Task: estimate the r2SCAN+rVV10 result for HBr/α-cristobalite SiO<sub>2</sub>(101), single-silanol density 4.9 nm⁻² (undissociated, 0.61 molecules/nm²).
Answer: Bader charge on the adsorbate (net, positive for electron loss) -0.02 e and ΔE<sub>vac</sub> on adsorption 0.10 eV